When H2 adsorbed on methylated amorphous SiO2 (a model of SiOCH), with 2.8 Si-CH3 and 1.4 OH per nm², carrying the product of O-H* + Ru(EtCp)2 → O-Ru(EtCp)* + EtCpH (1.45 nm² cell, gas at 10 Pa) is calculated with transition-state theory on HSE06-D3(BJ)//r²SCAN+rVV10 (remark: not checked against measurements; one patch of a glass that a learned potential made; the precursor's own reaction is doubtful; the slab may have a lower form), the log10 θ_mol,eq (fractional, non-reactive) at 250 °C is -5.9.